| compound | space group | case | functional | remark | result |
|---|---|---|---|---|---|
| CoSi | P213 | interstitial Cl, most stable site, Cl next to 2 Co and 2 Si, host Si displaced off the lattice sites, Cl taken from Cl2 gas | r²SCAN | not checked against measurements; the small cell strains the interstitial, raising its energy | E_sol (no ZPE) 8.89 eV; solution energy E_sol including zero-point energy 8.95 eV |
| pre-reaction complex of the gas-phase insertion SiH(CH₃)₃ + GeH₂ → CH₃GeH₂SiH(CH₃)CH₃ | - | singlet | PW6B95-D3(BJ)//ωB97X-D3(BJ) | not checked against measurements | ΔH(298 K) relative to separated reactants -58.7 kJ/mol |
| OH-terminated α-cristobalite SiO₂(101) with 4.9 single Si-OH groups per nm² | - | band of the O-C stretch of CH3 bonded to O (mixed with the bend of OH bonded to Hf and Si; the lower in wavenumber of 2 such; one mode per cell) at the reacting site after the step O-Hf(OMe)3* + H2S → O-Hf(OMe)2(SH)* + MeOH (earlier: Hf(OMe)4 monomer binds at O-H and loses OMe as MeOH), 1.6 nm² cell | GGA-PBEsol | such values missed their lab check in r2SCAN+rVV10; the product may have lower forms | ν̃_harm 1103 1/cm |
| ordered Ga₀.₈₇₅Al₀.₁₂₅As | F4̄3m | molybdenum dopant on a gallium site (MoGa), an ordered alloy, on the 4a site with 4 As neighbours at a mean 2.46 Å | DD-RSH-CAM | - | zero-phonon transition energy for hole capture by the q = 0 defect 0.97 eV; structural relaxation energy after a defect of charge 0 captures a hole 0.19 eV; average phonon energy ⟨ħω⟩ for hole trapping at a defect of charge 0 22 meV; Huang–Rhys factor (lower bound) for hole capture in the 0 charge state 8.3; crossing-point barrier for nonradiative multiphonon hole capture by the center in charge state 0 0.83 eV; photoluminescence peak energy for radiative recombination of a valence-band hole with the defect in charge state 0 0.78 eV |